Simulation summary

- Ga4AlN5 in I-4: DFT-PBEsol single-crystal elastic constant C13 149.4 GPa, single-crystal elastic constant C33 273.9 GPa, single-crystal elastic constant C44 156.0 GPa, VRH Poisson's ratio 0.262, Vickers hardness HV from an empirical formula 16.29 GPa, longitudinal sound velocity vl (polycrystalline) 7.746 km/s
- K2Li2SSe in P4mm: MGGAC computed energy gap 4.31 eV